DFT results

Compound; Case; Functional; Remark; Log10 of the equilibrium fractional coverage by the intact molecule, ignoring reactions (400 °C)
a-SiO2 with a surface OH coverage of 4.1 per nm²; "MoCl5 adsorbed on a full inhibitor layer of butanoic acid (bound by nPrCOOH + OH* → C4H7O2* + H2O; 3.4 per nm²), 1.45 nm² cell, gas at 10 Pa"; transition-state theory on optB88-vdW//r2SCAN+rVV10; "not checked against measurements; one patch of a glass that a learned potential made; the slab has a lower form; with estimated vibrations"; -3.2